DFT results

Formula, Symmetry, Functional, Calculated band gap [eV]
orthorhombic Ca1 In2 N2 Zn1, Imma, r²SCAN, 0.00